According to HSE06, Zn on Ge's site in Ge4Se3S (space group P-1) (an ordered alloy, on the 2i site with 1 S + 2 Se neighbours at a mean 2.53 Å) has a closest zinc–sulfur distance, charge state 0 of 2.27 angstrom, a magnitude of the Zn displacement from its lattice site for defect charge 0 of 0.80 angstrom, a closest zinc–sulfur distance, charge state -2 of 2.53 angstrom and a magnitude of the Zn displacement from its lattice site for defect charge -2 of 0.38 angstrom.